DFT results

formula	space group	functional	minimum optical phonon frequency ω_min at the Γ point (imaginary modes negative) [cm^-1]
InGa2AlSb4	I-4	PET-OMat-S+D3(BJ) (machine-learned potential)	43.45